{"compound": "non-crystalline SnO2", "system": "reaction Sn-O + CH3OH → Sn-OCH3 + H-O of one molecule with one Sn-O bond, average of 3 typical bonds", "method": "PBE0-D3(BJ) on r²SCAN+rVV10 geometries", "remark": "the same calculation in r2SCAN+rVV10 missed its lab check on reaction energies; a learned potential made the glass; the search is unsure in glasses with a metal; many such bonds gave no path; at some sites the attacked bond doesn't fully break; at some sites it includes a lasting rearrangement of the glass", "product-state energy with the free molecule plus empty glass as the zero of energy (negative = more stable) [eV]": 2.79}
{"compound": "amorphous SiO2 slab carrying 4.1 F atoms per nm² of surface", "system": "etch step (*O)3SiF + HF(g) → (*O)2SiF2 + *OH (HF breaking the Si-O back bond), 1.45 nm² slab cell, reaction at the Si with starting bonds of 1.56 Å to F and 1.61, 1.62 and 1.64 Å to O, of which the 1.64 Å one is cleaved", "method": "r²SCAN+rVV10", "remark": "one patch of a glass that a learned potential made; one site of one small amorphous model; the surface is metastable, as it has a lower form", "product Si-F bond length (new bond) [Å]": 1.57, "product O-H bond length (new bond) [Å]": 0.96}
{"compound": "the gas-phase reaction CH2CCHCHCHCCH → CH2CCCHCHCCH + H", "method": "RPBE//PBE0-D3(BJ)", "remark": "not checked against measurements", "298 K enthalpy of reaction [kJ mol⁻¹]": 317.5}
{"compound": "cubic Sc2O3", "space_group": "Ia-3", "system": "defect pair of a hydrogen interstitial and a missing scandium atom (H_i–V_Sc), charge -2, C1 symmetry, local vibrational mode: the highest of 3, mainly a stretch of O-H", "method": "r2SCAN", "remark": "rough, as the stretch pulls hard on its neighbours", "harmonic frequency ω [cm-1]": 3402, "harmonic frequency with the defect's H replaced by D [cm-1]": 2479, "harmonic vibrational frequency with ¹⁸O substituted for ¹⁶O at an O site 0.98 Å from the defect H atom [cm-1]": 3391}
{"compound": "Si(100)-(2×1) with one NH2 and one H on each dimer (NH2 all on the same side of the row) and adsorbed XeF2", "system": "non-dissociative adsorption, θ = 0.85 nm⁻²", "method": "ωB97M-V//r²SCAN+rVV10", "remark": "not checked against measurements; at best metastable, as a reacted form is lower in r2SCAN+rVV10", "energy of adsorption, negative when adsorption is favorable [eV]": -0.33}
{"compound": "reaction HCOOH* → HCO* + OH* on Ru(0001) precovered with 1.3 hfac per nm²", "system": "1.59 nm² cell, hfac: hexafluoroacetylacetonate", "method": "optB88-vdW//rev-vdW-DF2", "remark": "the same calculation in rev-vdW-DF2 missed its lab check on clean surfaces' barriers; any barrier to entering the layer is left out", "energy of the activated complex relative to the reactant in the gas phase [eV]": -0.77}
{"compound": "ZnF2(110) with one added ZnF2 unit", "system": "reaction Zn(Me2amd)2* → Zn(Me2amd)2(g) (Me2amd = N,N'-dimethylacetamidinate) at the added Zn atom (originally bonded to 5 F), 1.65 nm² surface cell", "method": "r²SCAN+rVV10", "remark": "not checked against measurements", "energy to desorb the etch product [eV]": 3.38}
{"compound": "substitutional Ru_Sc at the coincidence boundary between Al3Sc (111) and N-terminated wz-AlN (000-1)", "system": "solute substitution for Sc at a distance of 3.2 Å from the interface plane, one solute per 1.16 nm², 4:13 surface-cell coincidence, 13.9° rotation, strain on AlN 3.2% and 3.2%", "method": "r2SCAN", "remark": "not checked against measurements; an idealized interface, with no sites tried inside the AlN", "segregation energy relative to a substitutional site in bulk Al3Sc (negative = favorable segregation) [eV]": -0.45}
{"compound": "HfZrO4", "space_group": "Pc", "system": "Si on Hf's site next to Si on Hf's site, polar orthorhombic phase, Hf and Zr in alternate (001) planes, charge -1, spin 1/2, about C1 symmetry, nucleus: Hf with 7 O at 2.10 to 2.24 Å, 3.68 Å from the atom with the most spin", "method": "HSE06", "remark": "hardly checked against measurements for such a metal; this charge is never the stable one; the isotropic part lacks core polarization", "principal component of A(¹⁷⁷Hf) with the smallest absolute value [MHz]": 12.8, "¹⁷⁷Hf HFC principal value Aii (second largest in magnitude) [MHz]": 13.7, "hafnium-177 hyperfine interaction tensor eigenvalue farthest from zero [MHz]": 14.1}
{"compound": "inward hopping of B atoms at the stepped (211) facet of Rh", "system": "1.4 × 10¹⁴ B atoms/cm², migration from the most favorable site no deeper than 2.15 Å to the most favorable one 2.15–4.3 Å deep", "method": "r²SCAN+rVV10 + harmonic transition-state theory on rescaled rev-vdW-DF2 geometries and vibrations", "remark": "not checked against measurements; the slab may have a lower magnetic state", "log₁₀(k/s⁻¹) at 200 °C": -12.0, "log₁₀(k/s⁻¹) at 300 °C": -7.6, "log₁₀(k/s⁻¹) at 400 °C": -4.5}
{"compound": "NH3-promoted aqueous-phase hydrolysis of the Si-Ge linkage in the Si(GeH3)2(OH)-GeH3 cluster representing SiGe", "system": "with 3 extra water molecules treated explicitly, 1 mol L⁻¹ etchant, direct pathway involving no adduct", "method": "ωB97M-V/SMD//B3LYP-D4", "remark": "this method missed its lab check; ωB97M-V's barriers for Ge and SiGe are far above those from measured etch rates", "Gibbs energy of activation at 25 °C taken as the largest increase from the reactants or any preceding minimum [kJ mol⁻¹]": 56.4, "lg(k/s⁻¹) per bond from Eyring theory at 25 °C and c(etchant) = 1 mol/L": 2.9, "Eyring log(k2/M⁻¹ s⁻¹) per bond at 25 °C and infinite dilution": 2.9}
{"compound": "monoclinic ZrO2", "space_group": "P21/c", "system": "Ga on Zr's site next to Ti on Zr's site, charge 0, spin 1/2, about C1 symmetry, nucleus: O with 1 Ti at 1.96 Å and 1 Zr at 2.15 Å, with the most spin", "method": "r²SCAN on HSE06 geometries", "remark": "a lower, rearranged state exists", "quadrupolar coupling constant χ of oxygen-17 [MHz]": -12.4, "atomic spin population (Voronoi partitioning) [electrons]": 0.760}
{"compound": "near-interface Ga dangling bond backed by three N, SiO2 on GaN(1-100)", "system": "0.7 Å into the GaN from interface 1, total charge +1, reaction: Ga-H + H on an anion → bare Ga + H2", "method": "HSE06", "remark": "one path at one site in one model; the H2 is bound to the site; not checked against measurements", "energy barrier from the initial state to the transition state [eV]": 0.27, "reverse activation energy [eV]": 0.05, "EFS − EIS [eV]": 0.22}
{"compound": "B-substituted Si dangling-bond center (two C and one N back-bond neighbors) near the interface of nitrided SiO2 with the (11-20) face of 4H-SiC", "system": "site 0.7 Å into 4H-SiC from slab interface 1", "method": "HSE06", "remark": "one site in one model", "net spin moment of the cell at charge 0 [μ_B]": 0.00, "shortest bond length of the B atom, to N, charge state 0 [Å]": 1.503, "IAO charge of the B atom, charge state 0 [e]": 0.31}
{"compound": "AlSb", "space_group": "F-43m", "system": "rhodium replacing aluminum (Rh_Al)", "method": "DD-RSH-CAM", "most positive stable charge state [e]": 1, "lowest stable net charge [e]": -2}
{"compound": "gaseous MoCl2(CO)", "system": "name: carbonyldichloromolybdenum", "method": "binary-encounter-Bethe (BEB) theory on G0W0 levels//ωB97X-D3(BJ)", "remark": "not checked against measurements; a ground state's spin is unsure", "total electron-impact ionization cross section at 70 eV [Å²]": 15.4, "total electron-impact ionization cross section at 100 eV [Å²]": 14.9, "total electron-impact ionization cross section at 200 eV [Å²]": 11.8, "total electron-impact ionization cross section at 500 eV [Å²]": 6.91, "total electron-impact ionization cross section at 1000 eV [Å²]": 4.19}
{"compound": "4H-SiC", "system": "defect pair of a hydrogen interstitial and vanadium replacing silicon, lowest formation energy configuration for each q", "method": "r2SCAN", "remark": "not checked against measurements", "trace of the relaxation volume tensor for q = +1, EF at the VBM [Å³]": 7.4, "defect relaxation volume in charge state +1 at EF = E_CBM [Å³]": 7.7, "biaxial strain coefficient of the formation energy ((001) plane, tensile strain positive) in charge state +1, Fermi energy at the valence-band maximum [meV/%]": -264, "lowest slope of formation energy vs. tensile strain among defect orientations, uniaxial stress along [100], charge +1, Fermi level at the valence band maximum [meV/%]": -110, "strain coefficient of the formation energy (tension positive) for uniaxial loading along [100] with free lateral relaxation, most positive over orientations, charge +1, Fermi level at EV [meV/%]": -103}
{"compound": "β-Ga2O3", "space_group": "C2/m", "system": "Be on Ga's site, tetrahedral Ga site, charge +1, no free-carrier scattering, 1e20 defects/cm³, averaged over directions", "method": "HSE06 (partly with r²SCAN force constants) + T-matrix and Boltzmann transport", "remark": "the same calculation in r2SCAN missed its lab check on dopants that give free carriers; the defect's scattering is probably a little low; probably a little high, from the phonon mesh", "reduction in lattice thermal conductivity at 300 K [%]": 21, "300 K thermal resistivity rise due to defects [m K/kW]": 17}
{"compound": "gas-phase reaction Cu(OiPr) → Cu + OiPr", "method": "a collision-limit estimate on CCSD(T)//PBE0-D3(BJ)", "remark": "not checked against measurements; the program warned about an electronic state", "log10 of the upper-bound first-order rate constant (s⁻¹) in the high-pressure limit at 200 °C": -14.3, "log10 of the upper-bound first-order rate constant (s⁻¹) in the high-pressure limit at 300 °C": -8.9, "log10 of the upper-bound first-order rate constant (s⁻¹) in the high-pressure limit at 400 °C": -5.1}
{"compound": "(100) surface of Si0.5Ge0.5, reconstructed p(2×2) with buckled dimers and initially bare, after adsorbing 1.6 Cl per square nanometre", "system": "reaction Cl(g) → Cl(surface), 1.23 nm² surface cell", "method": "HSE06//r²SCAN+rVV10", "remark": "r2SCAN+rVV10 missed its lab check on metals; one random arrangement of the alloy", "mean energy change of the reaction on going from zero to this coverage [eV]": -3.69}
{"compound": "bare cubic TaN(100), distorted", "system": "Ti atom (bonded to 4 O, and to N of the surface) of intact adsorbed Ti(OiPr)4, coverage 0.65 per nm²", "method": "PBEsol ΔSCF on r²SCAN+rVV10 geometries", "remark": "its lab check passed, but had no case like this; the thin slab distorts; the surface is metastable, as it has a lower form; the slab is probably too thin, so it may be 0.4 eV off; its calibration, in a metal, may not carry over; less sure for a transition metal in a compound", "Ti 2p3/2 BE (vs. EF, one-point calibration to experiment) [eV]": 454.87}
{"compound": "hydroxylated monoclinic HfO2(-111), with 2.3 terminal OH and 2.3 bridging OH per nm²", "system": "C atom (bonded to 3 H and N) of intact adsorbed MeNH2, coverage 0.76 per nm²", "method": "r²SCAN on r²SCAN+rVV10 geometries", "Bader effective charge of carbon in the ground state [e]": 0.36, "Bader charge of C with the core hole (hole charge included) [e]": -0.78, "change in adsorbate Bader electron population from the ground state to the core-hole state (overestimates electron transfer)": 0.13}
{"compound": "tetragonal (P42/nmc) Hf0.5Zr0.5O2 with Gd on 12.5% of the cation sites and F on 6.25% of the anion sites", "system": "stress-free, one quasi-random Hf14Zr14Gd4O60F4 cell", "method": "PBEsol", "remark": "not checked against measurements", "shortest pseudocubic lattice parameter [Å]": 5.111, "bpc (apc ≤ bpc ≤ cpc) [Å]": 5.123, "largest pseudocubic lattice parameter [Å]": 5.195}
{"compound": "atomic Cl adsorbed on Ni/Si-terminated NiSi(111) precovered with 1.9 dmap per nm²", "system": "1.54 nm² cell, dmap: 1-dimethylamino-2-propoxide", "method": "optB88-vdW//rev-vdW-DF2", "remark": "the same calculation in rev-vdW-DF2 missed its lab check on clean surfaces; the layer has a lower arrangement that the search missed; the clean surface's cell may differ in width", "ΔE_ads relative to the clean surface (positive = weaker adsorption) [eV]": -0.03}